Computed values

| compound | space group | case | functional | remark | (001) out-of-plane strain [%] |
|---|---|---|---|---|---|
| Pt6GaGe | I-42m | -1.6% biaxial strain in the (001) plane | r²SCAN | - | 2.118 |
| Ce3Ni2B2N3 | I4/mmm | +0.5% biaxial strain in the (001) plane | r²SCAN | - | -0.338 |
| Nb2MnIn | P4/mmm | -1.5% biaxial strain in the (001) plane | r²SCAN | - | 1.115 |
| Pt5InGe | P4/mmm | -0.75% biaxial strain in the (001) plane | r²SCAN | - | 0.889 |
| Pb2CdSnS4 | P4mm | +0.5% biaxial strain in the (001) plane | r²SCAN | - | -0.237 |
| Ru3Co3Ni | I4mm | -4.5% biaxial strain in the (001) plane | GGA-PBEsol | - | 5.025 |
| Ca4Sb2S | I-42d | +0.5% biaxial strain in the (001) plane | HSE | - | -0.245 |
| Sr2ZrPt3Sb4 | P-4m2 | +2.4% biaxial strain in the (001) plane | r²SCAN | - | -2.804 |
| Hf3Te2 | I4/mmm | +2.4% biaxial strain in the (001) plane | r²SCAN+D3(BJ) | - | -1.503 |
| RuTiTaO6 | P42nm | -1.5% biaxial strain in the (001) plane | r²SCAN | - | 1.685 |
| Ta3Cr2 | I4/mmm | +3.6% biaxial strain in the (001) plane | r²SCAN | - | -3.031 |
| Mn8Co10NiPd | I4/mmm | +2.4% biaxial strain in the (001) plane | GGA-PBEsol | - | -2.771 |
| TlSe-type InGaSe2 | I4/mcm | +3.6% biaxial strain in the (001) plane | r²SCAN | - | -1.226 |
| Ti4CoCu8Al3 | P4/mmm | -1.6% biaxial strain in the (001) plane | GGA-PBEsol | - | 2.507 |
| Mn4FePtNi4 | P4mm | +1.6% biaxial strain in the (001) plane | GGA-PBEsol | - | -2.466 |
| Y3ZnGa2 | I4/mmm | -1.5% biaxial strain in the (001) plane | r²SCAN | - | 1.755 |
| FeCo2Ge | P4/mmm | -0.8% biaxial strain in the (001) plane | GGA-PBEsol | - | 1.260 |
| NiCuAl2 | P4/mmm | -1% biaxial strain in the (001) plane | r²SCAN | - | 1.362 |
| Sr4Au3Sb | I4/mmm | -2% biaxial strain in the (001) plane | r²SCAN | - | 1.553 |
| MnFe3Co3Pt | P4mm | -2% biaxial strain in the (001) plane | GGA-PBEsol | not the ground state | 2.255 |
| MgHgPb2As4 | I-4 | +1% biaxial strain in the (001) plane | r²SCAN | - | -1.219 |
| Mg2CdZnTe4 | I-42m | -1% biaxial strain in the (001) plane | HSE | - | 1.240 |
| Sc4ZrAg | P4/mmm | +2.4% biaxial strain in the (001) plane | r²SCAN | - | -2.863 |
| Mn2CoAl3 | P4/mmm | +1.5% biaxial strain in the (001) plane | GGA-PBEsol | - | -2.228 |